Simulation summary

Compound  Theory  Remark  Formation energy relative to CH$_{4}$(g) and H$_{2}$(g) [eV]
Cp adsorbed on Ru(10-11)  RPBE//rev-vdW-DF2  the same calculation in rev-vdW-DF2 missed its lab check  5.35